DFT results

Within PBEsol on HSE06 geometries, a tantalum substitutional on zirconium paired with a scandium substitutional on zirconium in monoclinic ZrO₂ in P2₁/c (charge -1, spin 1/2, about C1 symmetry, nucleus: Zr with 7 O at 2.05 to 2.28 Å, 3.45 Å from the atom with the most spin) (remark: not checked against measurements) is found to have a quadrupole interaction constant eQV_zz/h for zirconium-91 of -21.8 MHz.
Within HSE06, a fluorine substitutional on oxygen paired with a fluorine substitutional on oxygen in HfZrO₄ in Pc (polar orthorhombic phase, Hf and Zr in alternate (001) planes, charge +1, spin 1/2, on the O site with 1 Hf and 2 Zr at a mean 2.11 Å and the O site with 2 Hf and 1 Zr at a mean 2.11 Å, about C1 symmetry, nucleus: Zr with 7 O at 2.06 to 2.26 Å, 3.42 Å from the atom with the most spin) (remark: not checked against measurements; this charge is never the stable one) is found to have a quadrupole interaction constant eQV_zz/h for zirconium-91 of -21.2 MHz and a ηQ of 0.53.